| Compound | Symmetry | Theory | Result |
|---|---|---|---|
| rhombohedral ruthenium zinc hydride (RuZn₂H₆) | R-3 | hybrid DFT (HSE06) | calculated minimum direct energy gap 4.34 eV; calculated E_gap with SO coupling 3.86 eV |
| rhombohedral Li₃Y₄AgSe₂S₆ | R-3m | DFT (r2SCAN) | ρ_calc 4.04 g/cc; formation energy ΔEcp relative to the most competing phases 22 meV per atom; cohesive energy (E_coh) 4.86 eV per atom |
| monoclinic AgGaSi₃H₂Br₃ | C2/m | DFT (r2SCAN) | calculated VBM–CBM gap 1.7 eV |
| monoclinic In₃SbS₆(101) surface | P2₁/m | DFT (r2SCAN) | surface energy 0.2 J/m^2 |